Computed values

Compound & Space group & Case & Functional & Remark & On-site force constant of Na (softest direction) [eV/Å²] & On-site force constant of Na (intermediate direction) [eV/Å²] & On-site force constant of Na (stiffest direction) [eV/Å²] \\
\hline
C & Fd-3m & interstitial Na, charge -1 & HSE06 & from a small supercell, whose images affect the defect strongly & 32.8 & 39.0 & 79.7 \\
3C-SiC & - & substitutional Na on the C site, off-site Na, q = +2, total spin moment 1 μB & HSE06 & its small supercell probably lowers the symmetry; from a small supercell, whose images affect the defect strongly; rough, as an atom is too loosely held to be harmonic & 1.7 & 6.1 & 16.2 \\